Simulation summary

α-In2Se3-type monolayer In2S2Se (S-In-Se-In-S, bottom to top) (uniform P reversal with clamped lattice, initial state with the 4-coordinated metal below and the 6-coordinated metal above, s the all-atom path length) was studied in r²SCAN+rVV10 (remark: not checked against measurements), where its energy relative to the start at s = 0.3 Å equals 3.4 meV per 5-atom cell, its energy relative to the start at s = 0.61 Å equals 10.5 meV per 5-atom cell, its energy relative to the start at s = 0.97 Å equals 15.7 meV per 5-atom cell, its energy relative to the start at s = 1.24 Å equals 12.8 meV per 5-atom cell, its energy relative to the start at s = 1.56 Å equals -2.9 meV per 5-atom cell and its energy relative to the start at s = 1.88 Å equals -31.3 meV per 5-atom cell.